Computed values

Q: What does r2SCAN give for Au1 In2 O8 Pu1 (C2/m, No. 12)?
A: The first-neighbor distance r(Pu–O) is 1.82 Å, the first-neighbor distance r(Au–O) is 1.98 Å and the first-neighbor distance r(In–O) is 2.12 Å.

Task: estimate the r2SCAN+rVV10 result for Cl6 Cu1 Rb1 Ru1 (C2, No. 5).
Answer: first-neighbor distance r(Ru–Cl) 2.31 Å, first-neighbor distance r(Cu–Cl) 2.32 Å and first-neighbor distance r(Rb–Cl) 3.21 Å